Simulation summary

When the reaction O-H* + AlMe2(OiPr) → O-AlMe2* + iPrOH (AlMe2(OiPr) = isopropoxodimethylaluminium) on amorphous SiO₂ film surface with an areal OH density of 4.1/nm² (1.45 nm² supercell, gas pressure 10 Pa) is calculated with transition-state theory on HSE06-D3(BJ)//r²SCAN+rVV10 (remark: r2SCAN+rVV10 missed its lab check on sticking probabilities; an upper limit; no saddle was found; one patch of a glass that a learned potential made; the slab has a lower form), the log10 of the net rate per site in s⁻¹ at 150 °C, ignoring competing reactions is 4.4, the log10 of the net rate per site in s⁻¹ at 250 °C, ignoring competing reactions is 4.3, the log10 of the net rate per site in s⁻¹ at 350 °C, ignoring competing reactions is 4.3 and the log10 of the net rate per site in s⁻¹ at 450 °C, ignoring competing reactions is 4.3.

When the reaction HfCp2Cl2 → C10H9Cl2Hf* + H* (by C-H scission; HfCp2Cl2 = dichlorobis(cyclopentadienyl)hafnium) at a full inhibitor layer of bis(dimethylamino)dimethylsilane (bound by SiMe2(NMe2)2 → SiC6H17N2* + ½ H2; 1.9 per nm²) on Ru(0001) (clean surface) (1.57 nm² supercell, gas pressure 10 Pa) is calculated with transition-state theory on optB88-vdW//r²SCAN+rVV10 (remark: not checked against measurements; an unconfirmed saddle; assumes that the H is carried off; the inhibitors move aside, over an unknown barrier; with estimated vibrations), the log10 of the net rate per site in s⁻¹ at 150 °C, ignoring competing reactions is -11.4, the log10 of the net rate per site in s⁻¹ at 250 °C, ignoring competing reactions is -9.5 and the log10 of the net rate per site in s⁻¹ at 350 °C, ignoring competing reactions is -8.2.

We ran transition-state theory on optB88-vdW//r²SCAN+rVV10 on the reaction Hf(NEtMe)4 → Hf(NEtMe)3* + NEtMe* (Hf(NEtMe)4 = tetrakis(ethylmethylamido)hafnium) at a full inhibitor layer of butanal (bound by butanal → C4H7O* + ½ H2; 4.0 per nm²) on W(110) (clean surface) (1.48 nm² supercell, gas pressure 10 Pa) (remark: not checked against measurements; from a constrained structure, not a true saddle; the final products' energy is unknown; the inhibitors move aside, over an unknown barrier; with estimated vibrations) and found that its log10 of the net rate per site in s⁻¹ at 150 °C, ignoring competing reactions is -46.8, its log10 of the net rate per site in s⁻¹ at 250 °C, ignoring competing reactions is -39.2 and its log10 of the net rate per site in s⁻¹ at 350 °C, ignoring competing reactions is -34.0.

We ran transition-state theory on optB88-vdW//r²SCAN+rVV10 on the reaction O-H* + MoO2Cl2 → O-MoO2Cl* + HCl at a full inhibitor layer of butanethiol (bound by BuSH + OH* → C4H9S* + H2O; 3.3 per nm²), less one molecule per cell, on amorphous HfO₂ film surface with an areal OH density of 6.7/nm² (1.19 nm² supercell, gas pressure 10 Pa) (remark: not checked against measurements; one patch of a glass that a learned potential made; with estimated vibrations) and found that its log10 of the net rate per site in s⁻¹ at 250 °C, ignoring competing reactions is 4.1, its log10 of the net rate per site in s⁻¹ at 400 °C, ignoring competing reactions is 3.4 and its log10 of the net rate per site in s⁻¹ at 550 °C, ignoring competing reactions is 2.6.

When the reaction Ru(CO)3(tmm·H)* + H2 → Ru(CO)2(tmm·H)(H2)* + CO on β-Si3N4(0001) with 6.0 OH and 6.0 NH per nm², carrying the product of O-H* + Ru(tmm)(CO)3 → O-Ru(CO)3(tmm·H)* (1.50 nm² cell, gas at 10 Pa) is calculated with transition-state theory on r²SCAN+rVV10 (remark: not checked against measurements; a lower path may exist; the ligand could probably leave far faster unaided; the slab has a lower form), the log10 of the net rate per site in s⁻¹ at 150 °C, ignoring competing reactions is -8.2, the log10 of the net rate per site in s⁻¹ at 250 °C, ignoring competing reactions is -5.5, the log10 of the net rate per site in s⁻¹ at 350 °C, ignoring competing reactions is -3.7 and the log10 of the net rate per site in s⁻¹ at 450 °C, ignoring competing reactions is -2.4.

We ran transition-state theory on r²SCAN+rVV10 on the reaction C5H9O* → C4H9* + CO* at a full inhibitor layer of pivalic acid (bound by tBuCOOH → C5H9O* + O* + ½ H2; 2.6 per nm²) on Mo(110) (clean surface) (lateral cell area: 1.54 nm²) (remark: this method missed its lab check on layers' densities and losses; faster ways of decomposing weren't searched; the product can fall back, so it assumes a further step that takes 1 s; the products may lie far above their lowest places) and found that its log10 of the net rate per site in s⁻¹ at 150 °C, ignoring competing reactions is -19.6, its log10 of the net rate per site in s⁻¹ at 250 °C, ignoring competing reactions is -15.9, its log10 of the net rate per site in s⁻¹ at 350 °C, ignoring competing reactions is -13.3 and its log10 of the net rate per site in s⁻¹ at 450 °C, ignoring competing reactions is -11.4.

We ran transition-state theory on r²SCAN+rVV10 on the reaction [C2H3O2]* + MoOCl4 → Cl* + [C2H3O2]MoOCl3* at a full inhibitor layer of acetic acid (bound by AcOH + OH* → C2H3O2* + H2O; 5.4 per nm²) on amorphous Al₂O₃ film surface with an areal OH density of 7.2/nm² (1.11 nm² supercell, gas pressure 10 Pa) (remark: not checked against measurements; an unconfirmed saddle; one patch of a glass that a learned potential made; other bonds change too; the product can fall back, so it assumes a further step that takes 1 s; the reference layer relaxed to a lower form; the slab has a lower form; with estimated vibrations) and found that its log10 of the net rate per site in s⁻¹ at 250 °C, ignoring competing reactions is -17.3, its log10 of the net rate per site in s⁻¹ at 400 °C, ignoring competing reactions is -16.5 and its log10 of the net rate per site in s⁻¹ at 550 °C, ignoring competing reactions is -15.9.

We ran transition-state theory on optB88-vdW//r²SCAN+rVV10 on the reaction NMe3 → C3H8N* + H* (by C-H scission, on the surface's metal atoms; NMe3 = trimethylamine) on clean (100) surface of TiN (1.16 nm² supercell, gas pressure 10 Pa) (remark: r2SCAN+rVV10 missed its lab check on sticking probabilities; assumes that the H is carried off) and found that its log10 of the net rate per site in s⁻¹ at 150 °C, ignoring competing reactions is -8.9, its log10 of the net rate per site in s⁻¹ at 250 °C, ignoring competing reactions is -7.2, its log10 of the net rate per site in s⁻¹ at 350 °C, ignoring competing reactions is -6.1 and its log10 of the net rate per site in s⁻¹ at 450 °C, ignoring competing reactions is -5.2.

When the reaction [C5HF6O2]* + Ru(EtCp)2 → EtCp* + [C5HF6O2]Ru(EtCp)* (Ru(EtCp)2 = bis(ethylcyclopentadienyl)ruthenium) at a full inhibitor layer of hexafluoroacetylacetone (enol) (bound by Hhfac → C5HO2F6* + ½ H2; 2.7 per nm²) on Cu(111) (clean surface) (1.48 nm² supercell, gas pressure 10 Pa) is calculated with transition-state theory on r²SCAN+rVV10 (remark: not checked against measurements; from a constrained structure, not a true saddle; the final products' energy is unknown; with estimated vibrations), the log10 of the net rate per site in s⁻¹ at 150 °C, ignoring competing reactions is -41.1, the log10 of the net rate per site in s⁻¹ at 250 °C, ignoring competing reactions is -33.3 and the log10 of the net rate per site in s⁻¹ at 350 °C, ignoring competing reactions is -28.0.